* monoclinic HfO2, substitutional lead on the hafnium site, charge state -2: r2SCAN Bader charge of Hf (one atom 3.6 Å from the defect's centre) 2.64 e, Bader charge of O (one atom 3.6 Å from the defect's centre) -1.29 e, Bader charge of Hf (one atom 4.0 Å from the defect's centre) 2.62 e, Bader charge of O (one atom 4.6 Å from the defect's centre) -1.35 e